Computed values

missing O atom near the interface of amorphous Al2O3 with amorphous InGaZn4O7, interface 1, depth 0.1 Å into a-Al2O3, CN(Al) = 2, CN(Zn) = 2; HISS (remark: one site in one model; shallow levels aren't counted; a nearby site is lower; a lower state of another sort isn't counted; a lower structure may be missing); lowest-formation-energy charge state with the Fermi level at the valence band edge of amorphous InGaZn4O7: 2 e; q(E_F = E_CBM), a-InGaZn4O7: 0.00 e
N on O's site near the interface of amorphous HfO2 on amorphous InGaZn4O7, 0.5 Å into the amorphous InGaZn4O7 from interface 1; HSE (remark: one site in one model; shallow levels aren't counted; its depth differs with its charge); lowest-formation-energy charge state with the Fermi level at the valence band edge of amorphous InGaZn4O7: 2 e; q(E_F = E_CBM), a-InGaZn4O7: -1 e